Computed values

| Crystal | Functional | Remark | Formation energy of substitutional Hf on the Ru site (referenced to the elemental solids) [eV] |
|---|---|---|---|
| Hf in place of one Ru atom 4.2 Å below the Ru/Si-terminated CsCl-type RuSi(110) surface | rev-vdW-DF2 | this method missed its lab check on pure metals | 1.58 |